Calculated properties

Crystal & Space group & System & Method & Atomic magnetic moment of cadmium [μ_B] \\
\hline
Ni & Fm-3m & solute Cd on the (100) surface, unreconstructed, with the step along [011], on the vicinal (9 -1 1) surface with terraces 11.0 Å wide, one Cd per 7.3 Å of step, with Cd in place of a top-layer Ni atom in the terrace's middle & DFT-PBEsol & 0.0 \\